First-principles data

We ran DFT-HSE06 on Fr<sub>2</sub>Li<sub>2</sub>Hg<sub>2</sub>TeSe<sub>3</sub> [No. 5] (remark: doubtful: it includes the strain energy of another functional's geometry) and found that its energy of mixing from FrLiHgSe2 and FrLiHgTe2 in the I-4m2 structure is 6.009 meV/atom.